{"formula": "bare cubic TaN(100), distorted", "case": "N atom (bonded to Ta of the surface) of adsorbed atomic N, coverage 0.65 per nm²", "xc": "r²SCAN+rVV10", "remark": "the thin slab distorts; the surface is metastable, as it has a lower form; a bond of the surface opens", "adsorbate–surface N–Ta bond length [Å]": 1.71, "perpendicular height above the outermost heavy atom of the adsorbate-free substrate [Å]": 1.7}